DFT results

Formula; Case; Theory; Remark; Spin density integrated over the atom's Voronoi cell [electrons]; PAW-sphere s spin population of the atom [electrons]; Integrated p spin density inside the atomic PAW sphere [electrons]; d-orbital spin population in the atom's PAW sphere [electrons]
Si; substitutional bismuth next to substitutional platinum, charge 0, spin 1/2, about Cs symmetry, nucleus: Si with 4 Si at 2.35 to 2.36 Å, 5.6 Å from the atom with the most spin; hybrid DFT (HSE06); the ground state is unsure; 0.032; 0.003; 0.012; 0.001